Computed values

We ran SevenNet-l3i5 (machine-learned potential) on SrAgO2 (#123) (+1.6% uniaxial strain along [001], other dimensions held) (remark: without LO-TO splitting) and found that its top optical phonon is 529 cm-1.
When HfNiP (P-6m2) (-2.4% biaxial strain in the (0001) plane) is calculated with r2SCAN (remark: without LO-TO splitting), the top optical phonon is 495 cm-1.
When B2 MnZn (Pm-3m) (on the lattice of MnAl) is calculated with SevenNet-0 (machine-learned potential) (remark: without LO-TO splitting), the top optical phonon is 179 cm-1.
We ran PET-OMAD-S (machine-learned potential) on Ag2CuAsTe4 (#82) (+2% biaxial strain in the (110) plane, other dimensions held) (remark: without LO-TO splitting) and found that its top optical phonon is 183 cm-1.
When Cd6BeS7 (R3m) is calculated with PBEsol (remark: without LO-TO splitting), the top optical phonon is 606 cm-1.
When VSn2Se6 (#148) is calculated with HSE06+D3(BJ) (remark: not the ground state; doubtful; without LO-TO splitting), the top optical phonon is 243 cm-1.
When FrRb3I4 (#65) (on the lattice of FrK3I4) is calculated with PBEsol (remark: without LO-TO splitting), the top optical phonon is 95 cm-1.
We ran r2SCAN on Cd4S3Se (#160) (remark: without LO-TO splitting) and found that its top optical phonon is 293 cm-1.
We ran r2SCAN on Ta2Si3C5 (#156) (-1.5% uniaxial strain along [0001]) (remark: without LO-TO splitting) and found that its top optical phonon is 841 cm-1.
When Pb2MgSnTe4 (#99) is calculated with PBEsol (remark: without LO-TO splitting), the top optical phonon is 194 cm-1.
When Zr3Co4Ge4 (#71) (-0.8% biaxial strain in the (001) plane) is calculated with PBEsol (remark: without LO-TO splitting), the top optical phonon is 314 cm-1.
When Al2B5N6P (#160) (+1.5% biaxial strain in the (0001) plane) is calculated with PBEsol (remark: without LO-TO splitting), the top optical phonon is 1173 cm-1.